Simulation summary

MoPt2Au [No. 123]
functional: HSE12s
N(E) within ~0.2 eV of EF: 0.457 states/eV per atom
average Fermi velocity: 6.051 10⁵ m/s
Voigt–Reuss–Hill shear modulus: 81.17 GPa
Hill Young's modulus EH: 217.9 GPa
elastic modulus C11: 374.7 GPa
elastic modulus C12: 135.5 GPa

CaYCuAg [No. 216]
functional: rev-vdW-DF2
E_f: -0.23 eV/atom